Simulation summary

formula	space group	case	method	remark	result
Lu₈Te	P6̄2m	after r2SCAN structural relaxation	r2SCAN + Boltzmann transport with a constant mean free path	this method missed its lab check; so anisotropic that a polycrystal's value can lie far from the mean	Hall carrier concentration nH at 295 K (from the magnitude of the mean RH) 2.85 ×10²² cm⁻³; Hall mobility μH at 295 K per nanometer of mean free path 0.987 cm2/V·s
bare Mo(110) surface	-	surface Mo atom (bonded to 10 Mo, and to 2 Cl of the adsorbate; 0.1 Å above the adsorbate-free surface's top heavy atom) beside reacted InCl3 (split into In (on Mo) and 3 × Cl (on Mo)), at a coverage of 0.89/nm²	r2SCAN on r2SCAN+rVV10 geometries	other products may be lower	ground-state q_Bader(Mo) 0.24 e; Mo Bader charge (core-hole state, incl. hole charge) -0.17 e
α-cristobalite SiO₂(101) with 4.9 Q³ silanols per nm²	-	reaction O-[C3H9Si]* + MoO2Cl2 → O-MoOCl2(O[C3H9Si])* at a full inhibitor layer of (dimethylamino)trimethylsilane (bound by SiMe3(NMe2) + H* → SiC3H9* + C2H7N; 2.5 per nm²), less one molecule per cell,, 1.63 nm² supercell, gas pressure 10 Pa	transition-state theory on r2SCAN+rVV10	not checked against measurements; the product can fall back, so it assumes a further step that takes 1 s; with estimated vibrations	log10 of the net rate per site in s⁻¹ at 250 °C, for this reaction in the absence of competing ones -14.1; log10 of the net rate per site in s⁻¹ at 400 °C, for this reaction in the absence of competing ones -11.2; log10 of the net rate per site in s⁻¹ at 550 °C, for this reaction in the absence of competing ones -11.0
interstitial O in a-InGaZnO₄ cooled at a rate of 3 K ps⁻¹	-	at a site where it rests at charge 0 as a peroxide ion, with O bonded to Zn at 2.08 Å, Ga at 2.20 Å, Zn at 2.21 Å, and O bonded to Ga at 1.93 Å, In at 2.20 Å	HISS	a learned potential made the glass; not checked against measurements, and a related check on crystals missed; a single hole may be bound too weakly; one site in one model	charge-state transition level (-1/0) under the CBM 1.09 eV; charge-state transition level (-2/-1) under the CBM 1.04 eV; charge-state transition level (-1/0) referenced to the VBM 2.31 eV; charge-state transition level (-2/-1) referenced to the VBM 2.36 eV
amorphous Ta₂O₅ surface bearing 4.7 OH groups per nm²	-	reaction Ru(C6H6)(chd) → Ru(C6H6)* + chd (Ru(C6H6)(chd) = (benzene)(1,3-cyclohexadiene)ruthenium), cell footprint 1.27 nm²	optB88-vdW//r2SCAN+rVV10	r2SCAN+rVV10 missed its lab check on barriers; a lower path may exist; one patch of a glass that a learned potential made; the saddle may be that of another motion; the slab has a lower form	surface reaction barrier starting from the adsorbed state 2.23 eV; ΔE‡ relative to the separated reactants 0.84 eV
4H-silicon carbide	-	substitutional N impurity at the C site, Wyckoff 2b site, 4-fold coordinated by Si, mean neighbour distance 1.88 Å	HSE06	this method missed its lab check	max. stable charge state q 1 e; lowest stable net charge 0.00 e
YAuAl	Pnma	r2SCAN structure, axes b < a < c	PBEsol + Boltzmann transport with a constant relaxation time	the same calculation in r2SCAN missed its lab check on Hall coefficients for a constant mean free path; a component's sign depends on the scattering that is assumed; so anisotropic that a polycrystal's value can lie far from the mean	ordinary RH (B ∥ a, B → 0, 295 K) 6.51 ×10⁻¹⁰ m³/C; low-field Hall coefficient R0 for H ∥ b at T = 295 K 3.15 ×10⁻¹⁰ m³/C; low-field ordinary RH (295 K, H ∥ c) 2.96 ×10⁻¹⁰ m³/C; orientationally averaged weak-field ordinary Hall coefficient at 295 K 4.21 ×10⁻¹⁰ m³/C
one iridium atom on an unsupported, defect-free monolayer of 1H-MoTe₂	-	-	HSE06+rVV10 on r2SCAN+rVV10 geometries	not checked against measurements; a trap on the path costs more to leave	through-plane migration barrier across the sheet from the landing site 0.43 eV
Ag	Fm-3m	Au on Ag's site at the intrinsic stacking fault on (111), relative to its site in the bulk	PBEsol on rescaled r2SCAN geometries (VASP)	not checked against measurements	relative energy of the site with local hexagonal stacking at a distance of 1.2 Å from the middle of the fault 0.004 eV; segregation energy in a cubic-stacked layer 3.6 Å from the fault centre 0.000 eV; segregation energy in a cubic-stacked layer 5.9 Å from the fault centre -0.001 eV
wurtzite GaN	P63mc	vacancy of Ga next to interstitial H, net spin 2 μB at charge 0 and 1 μB at charge -1	DD-r2SCAN	the spin is unsure; such values missed their lab check	vertical optical emission energy, conduction band to defect, charge 0 before capture 1.44 eV; vertical defect-to-conduction-band transition energy, initial charge -1 2.66 eV; vertical photoluminescence energy for hole capture at charge -1 1.03 eV; vertical valence-band-to-defect transition energy, initial charge 0 2.25 eV
an isolated pair of neutral S and Ti atoms	-	lowest electronic state found, head-on collision, by centre-of-mass energy	scalar-relativistic PBE0	not checked against measurements	r_min at 1000 eV 0.4566 Å; r_min at 3000 eV 0.2985 Å
wurtzite Al₀.₇₅Sc₀.₂₅N with Mg on 12.5% of the cation sites and compensating vacancies on 4.17% of the N sites	-	stress-free, Al₃₀Sc₁₂Mg₆N₄₆ SQS supercell, one configuration	PBEsol	-	clamped static relative permittivity perpendicular to the c axis 10.00; κ33 (static, fixed strain) 14.54
H interstitial at the Σ3 (112)[11̄0] symmetric tilt grain boundary of CsCl-type NiAl	-	segregant areal density 2.49 nm^-2	r2SCAN + Landauer transport	this method missed its lab check on pure metals' clean boundaries	increase in resistance-area product over the clean boundary 0.024 fΩ m²; area-specific resistance 0.314 fΩ m²; mean probability of electron backscattering at the interface 24.7 %; area-normalized Landauer conductance 0.7877 ×10¹⁵ S/m²
fluorinated β-Ga₂O₃(010) with 11.6 F/nm²	-	ligand transfer F* + HCl → Cl* + HF, which hands Cl to a top Ga atom (originally bonded to 3 F and 2 O), simulation cell with a 1.37 nm² cross-section parallel to the surface	r2SCAN+rVV10	this method missed its lab check on barriers; a higher saddle may lie on the way; the saddle covers only a later part of the step; the saddle covers only part of the step; the saddle may be that of another motion; the surface is metastable, as it has a lower form	barrier for the reverse step, starting from the adsorbed products 0.80 eV
GaAs:Si (F-43m, N_Si = 3.4×10²⁰ cm⁻³, 1.56% of Ga sites)	-	neutral dopants arranged periodically, fixed undoped r2SCAN cell, without spin-orbit interaction	LAK on r2SCAN geometries	not checked against measurements	valence-band shift ΔEv relative to the undoped crystal, aligned at the host cores -0.027 eV; band-unfolding weight of the VBM state 99 %; Si character of the VBM 0.1 %; ΔE_CBM (doped minus undoped, host cores aligned) -0.082 eV; CBM spectral weight 86 %; Si-projected weight of the conduction-band edge 3.5 %
CH₂CCH(a) → CH₂CC(a) + H(a) on IrAl(110)-Al/Ir	-	-	r2SCAN+rVV10//rev-vdW-DF2	not checked against measurements	ΔrE for separately adsorbed species 0.52 eV
gaseous Hf(MeCp)(NEtMe)3	-	-	PBE0-D3(BJ)	-	total dipole moment 0.43 D; HOMO energy level -5.56 eV; calculated HOMO-LUMO separation 5.32 eV; zero-point vibrational energy (ZPVE) 1159.8 kJ mol⁻¹; S°(298 K) 712 J/(mol K); harmonic frequency of the strongest IR band 2966 cm⁻¹
substitutional Y on the Mo site in freestanding 2H-MoTe₂ monolayer	-	-	r2SCAN+rVV10	not checked against measurements	formation enthalpy of the neutral defect with respect to hcp Y and bcc Mo -0.78 eV
gas-phase reaction GaMe2(OEt) → GaMe(OEt) + Me	-	-	a collision-limit estimate on ωB97M(2)//PBE0-D3(BJ)	not checked against measurements	log₁₀ of the upper-bound high-pressure-limit rate coefficient in s⁻¹ at 200 °C -16.5; log₁₀ of the upper-bound high-pressure-limit rate coefficient in s⁻¹ at 300 °C -10.4; log₁₀ of the upper-bound high-pressure-limit rate coefficient in s⁻¹ at 400 °C -6.1
amorphous Al₂O₃ surface bearing 7.2 OH groups per nm²	-	reaction O-[C3H9Si]* + MoF6 → O-MoF5* + [C3H9Si]F at a full inhibitor layer of (dimethylamino)trimethylsilane (bound by SiMe3(NMe2) + H* → SiC3H9* + C2H7N; 2.7 per nm²), 1.11 nm² supercell, gas pressure 10 Pa	transition-state theory on HSE06-D3(BJ)//r2SCAN+rVV10	not checked against measurements; one patch of a glass that a learned potential made; the slab has a lower form; with estimated vibrations	log10 of the net rate per site in s⁻¹ at 250 °C, for this reaction in the absence of competing ones -9.0; log10 of the net rate per site in s⁻¹ at 400 °C, for this reaction in the absence of competing ones -7.3; log10 of the net rate per site in s⁻¹ at 550 °C, for this reaction in the absence of competing ones -6.1
otherwise clean Si(001)-2×1, with one Ge atom in the nearest like top site that isn't bonded to the site	-	reaction GeH3* → GeH2* + H* (decomposition of an adsorbed fragment; the group's H moves to a surface Si atom that is three or more bonds from its site, and its Ge atom bonds to a surface Ge atom that is two bonds from its site) at the two atoms of one dimer (Si-GeH3 and Si-H), 2.36 nm² cell	HSE06-D3(BJ)//r2SCAN+rVV10	not checked against measurements; a bare dimer is flat rather than buckled in some state	reaction energy -0.45 eV; reaction energy for forming the product at the most favourable site found -0.97 eV
CuAl2	I4/mcm	H-O pair (interstitial H and interstitial O), θ phase structure, 96-site supercell, 1.04 Å apart, sharing 2 host neighbours, H beside 3 Al, O beside 3 Al	r²SCAN	-	excess relaxation volume of the pair over the two separated defects combined 5.3 Å3; max. displacement of a matrix atom 0.81 Å; q_Bader(H) 0.38 e; d_min(H-Al) 1.97 Å; q_Bader(O) -1.64 e; d_min(O-Al) 1.91 Å
(100)-oriented β-ZrF₄ surface	-	reaction Zr(THF)* + 4 F* → Zr vacancy + ZrF4(THF)(g) at a top Zr atom (originally bonded to 6 F), simulation cell with a 1.54 nm² cross-section parallel to the surface	RPBE//r2SCAN+rVV10	not checked against measurements	E_des of the etch product 0.43 eV
gas-phase dissociative electron attachment e⁻ + Sb(SiMe3)3 → Sb(SiMe3)2 + SiMe3⁻	-	-	PBE0-D3(BJ)//ωB97X-D3(BJ)	not checked against measurements	thermochemical onset at 0 K 2.02 eV